Computed values

crystal  space group  functional  remark  energy of formation [eV/atom]
Ti5Rh4Pt  P4/mmm  optB88-vdW  doubtful: it includes the strain energy of another functional's geometry  -0.78
rhombohedral B₃Fe₂Ir  R32  PET-OMat-S (machine-learned potential)  -  -0.19
orthorhombic AsSeTa  Immm  RPA@r2SCAN  -  -0.63
monoclinic Al₂S₃SeTl₂  C2/m  GGA-PBEsol  -  -0.77
CaPb2O5  P-1  AM05  doubtful: it includes the strain energy of another functional's geometry  -1.37
rhombohedral AgCo₂RhSc₄  R3̄m  r²SCAN  -  -0.42
W2RuPt9  P4/mmm  DFT-LDA  -  -0.07
orthorhombic BIn₅Sb₆  C222  r²SCAN  -  -0.06
monoclinic As₂In₂ORb₂  C2/m  HSE  -  -0.82
tetragonal Co₂RhTi  P4/mmm  LAK  doubtful: it includes the strain energy of another functional's geometry  -0.07
orthorhombic Al₄NbNi₂Ti  Pmm2  PET-OMat-S (machine-learned potential)  -  -0.36
tetragonal MnNi₄Pd₃  I4/mmm  HSE  -  -0.29